First-principles data

TiFeCo₂Al₂ [Imm2, #44]; DFT-r2SCAN; calculated density: 6.49 g/cc; atomization energy per atom: 4.80 eV atom⁻¹; DOS(EF): 0.114 per eV per atom
SrCoAsF [P4/nmm, #129]; DFT-r2SCAN; calculated density: 5.78 g/cc; energy above the lowest-energy combination of other phases: -18 meV/atom; atomization energy per atom: 4.56 eV atom⁻¹; DOS(EF): 0.25 per eV per atom
BaCo₂O₄ [C2, #5]; r2SCAN+U; calculated density: 4.84 g/cc
chalcopyrite MnSnAs₂; DFT-r2SCAN; calculated density: 5.09 g/cc; energy above the lowest-energy combination of other phases: 28 meV/atom; atomization energy per atom: 3.29 eV atom⁻¹
Ba₃MnS₅ [P6₃/m, #176]; r2SCAN+rVV10; calculated density: 4.61 g/cc; energy above the lowest-energy combination of other phases: 43 meV/atom; atomization energy per atom: 4.72 eV atom⁻¹
Ra₂Ba₃Br₁₀ [Amm2, #38]; r2SCAN+rVV10; calculated density: 5.30 g/cc; energy above the lowest-energy combination of other phases: 24 meV/atom; atomization energy per atom: 4.17 eV atom⁻¹
ZnAlSbTe [Pmn21]; r2SCAN+rVV10; calculated density: 4.95 g/cc; energy above the lowest-energy combination of other phases: 9 meV/atom; atomization energy per atom: 3.06 eV atom⁻¹
Ni₃BiSbS₂ [R3̄m, #166]; DFT-r2SCAN; calculated density: 7.71 g/cc; atomization energy per atom: 3.82 eV atom⁻¹; DOS(EF): 0.38 per eV per atom
EuZnBiSb [I4/mmm]; DFT-r2SCAN; calculated density: 8.29 g/cc; energy above the lowest-energy combination of other phases: 12 meV/atom; atomization energy per atom: 2.76 eV atom⁻¹; DOS(EF): 0.30 per eV per atom
LaNF [C2/m]; r2SCAN+rVV10; calculated density: 6.32 g/cc; atomization energy per atom: 6.07 eV atom⁻¹
Mn₄Co₄N [P4/mmm, #123]; DFT-r2SCAN; calculated density: 7.76 g/cc; atomization energy per atom: 4.22 eV atom⁻¹; DOS(EF): 0.70 per eV per atom
lithium trifluoroberyllate (LiBeF₃) [C2, #5]; DFT-r2SCAN; calculated density: 2.11 g/cc; energy above the lowest-energy combination of other phases: 40 meV/atom; atomization energy per atom: 4.95 eV atom⁻¹
Ba₂NiIrO₆ [P6₃mc, #186]; DFT-r2SCAN; calculated density: 7.61 g/cc; energy above the lowest-energy combination of other phases: -28 meV/atom; atomization energy per atom: 5.22 eV atom⁻¹
PF5 [P63/mmc]; r2SCAN+D4; calculated density: 2.70 g/cc; energy above the lowest-energy combination of other phases: -507 meV/atom
Lu₄V₃TcO₁₄ [R3̄m, #166]; r2SCAN+U; calculated density: 7.89 g/cc
CsBiCl₆ [R3̄, #148]; r2SCAN+rVV10; calculated density: 3.88 g/cc; energy above the lowest-energy combination of other phases: 82 meV/atom; atomization energy per atom: 2.62 eV atom⁻¹
ZnMnGe2N4 [P21]; DFT-r2SCAN; calculated density: 5.74 g/cc; energy above the lowest-energy combination of other phases: 13 meV/atom; atomization energy per atom: 4.31 eV atom⁻¹
β-bismuth oxide; DFT-r2SCAN; calculated density: 8.91 g/cc; energy above the lowest-energy combination of other phases: 8 meV/atom; atomization energy per atom: 3.89 eV atom⁻¹ [expt.: density = 9.17 g/cm³ (β, metastable phase); Bi2O3 (monoclinic, P21/c): cohesive energy = 3.573 eV per atom (0 K)]
Ni₂MnTeO₆ [R3, #146]; DFT-r2SCAN; calculated density: 6.12 g/cc; atomization energy per atom: 4.52 eV atom⁻¹
Na₂NiF₅ [Immm, #71]; r2SCAN+U; calculated density: 3.32 g/cc; energy above the lowest-energy combination of other phases: 19 meV/atom
LaBe₂H₇ [P2₁/m, #11]; DFT-r2SCAN; calculated density: 3.14 g/cc; energy above the lowest-energy combination of other phases: -12 meV/atom; atomization energy per atom: 3.13 eV atom⁻¹
VReB₃ [Cmcm, #63]; DFT-PBE; calculated density: 10.20 g/cc; energy above the lowest-energy combination of other phases: 107 meV/atom; atomization energy per atom: 6.89 eV atom⁻¹; DOS(EF): 0.43 per eV per atom
ScRu₂Sb [Fm3̄m, #225]; r2SCAN+rVV10; calculated density: 9.68 g/cc; atomization energy per atom: 5.77 eV atom⁻¹; DOS(EF): 0.039 per eV per atom
chromium(II) fluoride (CrF₂) [P4₂/mmc, #131]; r2SCAN+U; calculated density: 0.97 g/cc; energy above the lowest-energy combination of other phases: 149 meV/atom [expt.: CrF2 (monoclinic, P21/c): density = 3.79 g/cm³]
KMnBr3 [Pnma]; r2SCAN+U+rVV10; calculated density: 3.88 g/cc; energy above the lowest-energy combination of other phases: 22 meV/atom [expt.: density = 3.85 g/cm³ (NH4CdCl3 type, powder, 298 K, pycnometry)]
KLiMn₂O₅ [P1, #1]; DFT-PBEsol; calculated density: 3.58 g/cc
KPd₂O₃ [R3̄m, #166]; DFT-r2SCAN; calculated density: 5.00 g/cc; energy above the lowest-energy combination of other phases: -63 meV/atom; atomization energy per atom: 3.84 eV atom⁻¹
Hf₃Si [Pm3̄m, #221]; DFT-PBE; calculated density: 11.99 g/cc; energy above the lowest-energy combination of other phases: 280 meV/atom; atomization energy per atom: 6.22 eV atom⁻¹; DOS(EF): 0.72 per eV per atom
Mn₃F₈ [P2, #3]; r2SCAN+U+rVV10; calculated density: 3.73 g/cc; energy above the lowest-energy combination of other phases: 29 meV/atom
CsMo₃Te₆ [P1̄, #2]; DFT-r2SCAN; calculated density: 5.90 g/cc; energy above the lowest-energy combination of other phases: 8 meV/atom; atomization energy per atom: 3.59 eV atom⁻¹; DOS(EF): 0.11 per eV per atom
Sc4O [Pm-3m]; DFT-PBE; calculated density: 3.43 g/cc; energy above the lowest-energy combination of other phases: 83 meV/atom; atomization energy per atom: 5.02 eV atom⁻¹; DOS(EF): 1.49 per eV per atom
PdPtI₄ [P4₂/m, #84]; optB86b-vdW; calculated density: 6.52 g/cc; energy above the lowest-energy combination of other phases: 79 meV/atom